DFT results

Sr₃PtP₄ (Immm) by HSE06 hybrid DFT -> computed E_gap 0.00 eV
AgMg₂PuO₆ (R3) by r2SCAN meta-GGA -> ΔE to next VB (same spin) 0.03 eV